| Compound | Case | Theory | Remark | ETS relative to the separated reactants [eV] | Activation energy from the adsorbed state [eV] | Inhibitor-induced shift in transition-state energy (inhibited minus uninhibited surface, each at its best site) [eV] | Reaction energy to the adsorbed products, relative to the separated reactants [eV] | Overall reaction energy, separated reactants to separated products [eV] |
|---|---|---|---|---|---|---|---|---|
| amorphous SiO2 surface bearing 4.1 OH groups per nm² | reaction O-H* + Hf(NO3)4 → O-Hf(NO3)3* + HNO3 at a full inhibitor layer of (dimethylamino)trimethylsilane (bound by SiMe3(NMe2) + H* → SiC3H9* + C2H7N; 2.8 per nm²), 1.45 nm² surface unit cell | ωB97M-V//r2SCAN+rVV10 | not checked against measurements; one patch of a glass that a learned potential made; the slab has a lower form | 1.32 | 2.11 | 1.87 | 1.04 | 1.22 |